First-principles data

As measured, La2O3 (P-3m1) has a refractive index of 2.03 (at 589 nm). With HSE06+BSE, we obtain for hexagonal La2O3 (P-3m1) (remark: doubtful) a binding energy of the lowest Q = 0 exciton of 0.490 eV and a refractive index n at 589 nm with electron-hole interaction of 2.210. Calculations on trigonal Pb3S2Se4Sn3 (No. 164) (under uniaxial strain of +0.75% in the [1-100] direction) with SG4 yield a frequency of the lowest Γ-point optical mode (negative values denote imaginary frequencies) of 33.52 cm-1. Calculations on orthorhombic Co2Hf2MoTa (No. 42) with DFT (r2SCAN) (remark: doubtful: two programs disagree under PBEsol) yield a cell parameter along the c axis of 8.626 angstrom. Calculations on Sr2OI2 (Ibam) (+2% biaxial strain in the (100) plane) with DFT (r2SCAN) yield a strain energy Es of 3.064 meV atom⁻¹ and an average of the two in-plane principal stresses (tension taken as positive) of 0.759 GPa. Calculations on rhombohedral Al2GaIn2Sb5 (No. 160) (at 1 gigapascals) with DFT-PBEsol (remark: without LO-TO splitting) yield a top zone-centre optical mode of 321 cm-1. With DFT-PBEsol, we obtain for NbRu2Al (Fm-3m) (+1% biaxial strain in the (001) plane) (remark: without LO-TO splitting) a top zone-centre optical mode of 307 cm-1. With PET-OMAD-S (machine-learned potential), we obtain for trigonal Cu3Sb2Y (No. 164) a ΔHf of -0.3 eV per atom. Calculations on trigonal HfS3Se5Sn3 (No. 156) with r²SCAN+D3(BJ) (remark: without LO-TO splitting) yield a top zone-centre optical mode of 329 cm-1. Calculations on orthorhombic PSb3Sc4 (No. 65) with PET-OMAD-S (machine-learned potential) yield a cell volume per atom of 23 Å³ per atom. Calculations on InBiTe2 (C2/m) with DFT (LDA) yield a cell volume per atom of 36 Å³ per atom. With DFT-PBEsol, we obtain for rhombohedral BaNa4P2 (No. 166) a ΔHf of -0.5 eV per atom. Calculations on tetragonal Mg2PbSe4Zn (No. 121) (fixed Mg2HgZnSe4 cell) with hybrid DFT (HSE06) yield a theoretical band gap of 1.9 eV. Calculations on monoclinic KSe4TeTl (No. 8) with PET-OMat-S (machine-learned potential) yield a ΔHf of -0.4 eV per atom. With LDA+U, we obtain for YScV2O8 (I-4) an electron effective mass m* of 2.17 m_e. Calculations on orthorhombic Ca2O3Zn (No. 36) with rigid-ion Morse (force field) yield a frequency of the lowest Γ-point optical mode (negative values denote imaginary frequencies) of 111.3 cm-1. With HSEsol, we obtain for Y2MnZnC (P4/mmm) a net magnetic moment μ of 0.7 μ_B/atom. With hybrid DFT (HSE06), we obtain for tetragonal AlMn (No. 123) a net magnetic moment μ of 1.8 μ_B/atom. With hybrid DFT (HSE06), we obtain for monoclinic Mo10NbTa (No. 12) a ΔHf of -0.1 eV per atom. Calculations on monoclinic F2SeTeY2 (No. 12) ((010) in-plane biaxial strain of +1%) with DFT (r2SCAN) yield an a of 19.14 angstrom, a b lattice parameter of 4.071 angstrom, a cell parameter along the c axis of 7.178 angstrom, a calculated density of 5.061 g/cc, a mean nearest-neighbour distance of 2.638 angstrom and a minimum first-shell coordination distance d_min of Y of 2.353 angstrom. Calculations on Y3Ru2Cu (P4/mmm) with PET-OMat-S (machine-learned potential) yield a Hill-averaged shear modulus GH of 35.61 GPa, a Young's modulus (Voigt–Reuss–Hill average) of 94.46 GPa, an elastic constant C11 of 164.5 GPa, an elastic constant C12 of 60.30 GPa, an elastic constant C13 of 59.84 GPa and an elastic constant C33 of 131.7 GPa. Calculations on In2Al2N3Sb (Pm) with HISS yield a theoretical band gap of 0.0 eV. With WC, we obtain for monoclinic As6CdGe3Zn2 (No. 5) a DOS near EF (about ±0.4 eV) of 0.138 states/eV per atom. With DFT (r2SCAN), we obtain for Y2SbTe (P4/mmm) (on the lattice of In2SbTe) a theoretical band gap of 0.0 eV. Calculations on orthorhombic In2Mg (No. 65) with DFT-PBEsol yield a cell volume per atom of 23 Å³ per atom.